Crystal; System; Method; r_min(As–Y), charge state q = -1 [angstrom]; off-center displacement of As (charge state -1) [angstrom]
bixbyite Y2O3; point defect As_O; HSE06; 2.53; 0.69